Computed values

With ωB97X-D3(BJ), we obtain for the transition state of the gas-phase insertion TaH3Cp2 + SiHCl → TaH2(SiH2Cl)Cp2 (S = 0 pathway) a Ta-H distance (breaking bond) of 1.86 Å, a Ta-H Mayer bond order (breaking bond) of 0.45, a Ta-Si distance (forming bond) of 2.90 Å, a Ta-Si Mayer bond order (forming bond) of 0.61, a Si-H distance (forming bond) of 1.65 Å and a Si-H Mayer bond order (forming bond) of 0.48.
Calculations on the reactant complex of the gas-phase protolysis TaH3Cp2 + HI → TaH2Cp2I + H2 (singlet) with ωB97X-D3(BJ) yield a Ta-H distance (bond that the reaction breaks) of 1.78 Å, a Ta-H Mayer bond order (bond that the reaction breaks) of 0.77, a H-I distance (bond that the reaction breaks) of 1.68 Å, a H-I Mayer bond order (bond that the reaction breaks) of 0.79, a Ta-I distance (bond that the reaction forms) of 4.29 Å and a Ta-I Mayer bond order (bond that the reaction forms) of 0.10.
With ωB97X-D3(BJ), we obtain for the gas-phase ligand exchange TaH3Cp2 + SiH3N(CH3)2 → TaH2(N(CH3)2)Cp2 + SiH4 a Ta-H distance (reacting bond in the first reactant) of 1.77 Å, a Ta-H Mayer bond order (reacting bond in the first reactant) of 0.92, a Hirshfeld charge on the Ta in the first reactant of 0.25 e, a Si-N distance (reacting bond in the second reactant) of 1.72 Å, a Si-N Mayer bond order (reacting bond in the second reactant) of 1.11 and a Hirshfeld charge on the Si in the second reactant of 0.34 e.
Calculations on the reactant complex of the gas-phase protolysis TaH3Cp2 + HBr → TaH2Cp2Br + H2 (S = 0) with ωB97X-D3(BJ) yield a Ta-H distance (bond that the reaction breaks) of 1.78 Å, a Ta-H Mayer bond order (bond that the reaction breaks) of 0.78, a H-Br distance (bond that the reaction breaks) of 1.48 Å, a H-Br Mayer bond order (bond that the reaction breaks) of 0.81, a Ta-Br distance (bond that the reaction forms) of 4.11 Å and a Ta-Br Mayer bond order (bond that the reaction forms) of 0.08.